Calculated properties

* rutile VO₂: PBEsol D(E) averaged from about 0.4 eV below to about 0.4 eV above EF 0.537 states/eV per atom, spin polarization P close to the Fermi level 74.27 %, largest local magnetic moment (spin contribution) 1.002 μ_B
* ordered Al₀.₅Ga₀.₅N (P3m1), 4 + 4 superlattice: SevenNet-0+D3(BJ) (machine-learned potential) cell volume per atom 10.9 A^3/atom
* WGaB (Cmcm): PET-MAD-S 1.6 (machine-learned potential) heat of formation -0.17 eV/atom
* ordered In₀.₅Ga₀.₅As₀.₅P₀.₅ (Pmm2), 3 + 3 superlattice: GFN1-xTB (tight binding) cell volume per atom 24.6 A^3/atom
* SrPd₂AsP (I4mm): r2SCAN (remark: doubtful: it includes the strain energy of another functional's geometry) heat of formation -0.86 eV/atom